According to r²SCAN, Sc2GaN3 (Immm, no. 71) has a calculated direct band gap of 2.143 eV.